Simulation summary

otherwise H-covered Si(001)-2×1, reaction Sb(CH3)3(g) → Sb(CH3)2* + CH3* (dissociative adsorption) at neighbouring atoms of two dimers in one row (bare Si and bare Si), 2.36 nm² cell | HSE06-D3(BJ)//r2SCAN+rVV10 (remark: not checked against measurements) | energy of adsorption before reaction, with negative values for bound states -1.75 eV | E_rxn (product vs. separated reactants) -3.27 eV
bare (111)-oriented bixbyite Y2O3 surface, etch step CH2F2(g) → CH2F (on 1 O and 1 Y) + F (on 3 Y) (CH2F2 breaking its C-F bond), 1.94 nm² supercell | r2SCAN+rVV10 (remark: not checked against measurements) | energy change on adsorption of the intact reactant (negative if bound) -0.90 eV | energy of reaction (infinitely separated reactants to product) -3.39 eV
clean GaSb(110) surface, reaction Ga(C2H5)3(g) → Ga(C2H5)2* + C2H5* (dissociative adsorption; Ga(C2H5)2 goes to the Sb atom and C2H5 to the Ga atom) at two bonded surface atoms (bare Ga and bare Sb), surface cell area 1.58 nm² | r2SCAN+rVV10 (remark: not checked against measurements) | energy of adsorption before reaction, with negative values for bound states -1.17 eV | E_rxn (product vs. separated reactants) -1.44 eV
hydroxyl-terminated α-Al2O3(0001), 15.3 bridging OH per nm², reaction O-H* + Ni(iPr-amd)2 → O-Ni(iPr-amd)* + HiPr-amd (first ligand exchange; iPr-amd = N,N'-diisopropylacetamidinato), surface cell area 1.37 nm² | HSE06-D3(BJ)//r2SCAN+rVV10 (remark: not checked against measurements) | energy of adsorption before reaction, with negative values for bound states -1.44 eV | energy of reaction between isolated reactants and isolated products -0.30 eV | E(separated products, best site found) − E(separated reactants) -0.82 eV | E(adsorbed products) − E(separated reactants), before desorption -1.51 eV | E_des (product) 1.21 eV
otherwise uncovered (10-10) surface of AlN, reaction GeH4(g) + NH2* → NH(GeH3)* + H2(g) (exchange with a surface group; the molecule's Ge atom gives one of its own H atoms to the leaving group, and takes the surface's) at a surface Al atom, H bonded to a neighbouring N, A = 1.23 nm² per cell | HSE06-D3(BJ)//r2SCAN+rVV10 (remark: not checked against measurements; the reference surface relaxed to a lower form; the surface rearranged as it relaxed) | energy of adsorption before reaction, with negative values for bound states -0.68 eV | energy of reaction between isolated reactants and isolated products 0.20 eV | E(adsorbed products) − E(separated reactants), before desorption -0.14 eV | E_des (product) 0.34 eV
amorphous AlOF, ligand transfer F* + AlH(CH3)2 → H* + AlF(CH3)2, which hands H to a top Al atom (originally bonded to 4 F and 2 O), surface unit cell of 1.39 nm² | r2SCAN+rVV10 (remark: not checked against measurements; one site of one small amorphous model; the starting site has a lower form) | energy of adsorption before the reaction step (negative if bound) -2.01 eV | energy of the adsorbed products relative to the separated reactants, before desorption -1.66 eV | ΔEr between separated reactants and separated products, surface in its lowest-lying structure found 0.06 eV
adsorbate-free β-Si3N4(0001), etch step NF3(g) → 3 F (each on 1 Si) + N (on 1 N), with the surface's Si-N parted, and Si-N and Si-N formed (NF3 breaking its N-F bond), 1.50 nm² supercell | HSE06-D3(BJ)//r2SCAN+rVV10 (remark: not checked against measurements; the surface is metastable, as it has a lower form) | energy change on adsorption of the intact reactant (negative if bound) -0.58 eV | energy of reaction (infinitely separated reactants to product) -13.08 eV
otherwise H-covered diamond(111), reaction NH3(g) → NH2* + H* (dissociative adsorption) at two neighbouring top atoms (bare C and bare C), 0.88 nm² cell | HSE06-D3(BJ)//r2SCAN+rVV10 (remark: not checked against measurements; a structure isn't fully relaxed; its electronic state is in doubt) | energy of adsorption before reaction, with negative values for bound states -0.23 eV | E_rxn (product vs. separated reactants) -3.36 eV